Calculated properties

r²SCAN on r²SCAN+rVV10 geometries run on amorphous HfO2 with a surface OH density of 6.7 nm⁻², surface Hf atom (bonded to 7 O, and to Cl of the adsorbate; 3.3 Å below the adsorbate-free surface's top heavy atom) beside intact adsorbed SiMe2Cl2, at a coverage of 0.84/nm² (remark: one small patch, and a learned potential made the glass; at best metastable, as a reacted form is lower; a bond of the surface opens) finished: Bader charge of Hf (ground state) = 2.64 e, Bader charge of Hf (with the core hole, counting its charge) = 2.77 e